DFT results

* Na₇Dy₃Cl₁₆ (space group P1̄): r²SCAN+rVV10 volume 26 Å³ per atom
* LaRu₂BeGa₂ (0 0 1) surface (space group P4/mmm): RPBE (remark: on (001), nearest to Be and Ga) RPBE energy barrier for dissociative chemisorption of N₂(g) 1.67 eV, activation barrier Ea for N₂(ads) dissociation calculated with the RPBE functional 1.86 eV, DFT-RPBE transition state energy for dissociative chemisorption of N₂ 1.67 eV, dissociative chemisorption energy of N₂ with fragments on neighbouring sites at the RPBE level 0.33 eV
* As₂Se (space group Cmcm): r²SCAN+D4 volume 27 Å³ per atom
* BaSm₂PdO₅ (1 1 1) surface (space group P4/mbm): r²SCAN (remark: may be polar) surface energy σ 1.5 J m⁻²